DFT results

rock-salt TlCl (Fm-3m) | DFT (PBEsol) | B_0: 24 GPa [experiment: TlCl (Pm-3m): bulk modulus = 23.8 GPa]
D022 NbPd3 (I4/mmm) | DFT (PBEsol) | B_0: 229 GPa